| Crystal | Symmetry | Theory | Remark | E_mix (ref. KNaSbH and KNaAsH, both P3m1) [meV atom⁻¹] |
|---|---|---|---|---|
| rhombohedral K3Na3SbAs2H3 | R3 | SOGGA | doubtful: it includes the strain energy of another functional's geometry | 2.502 |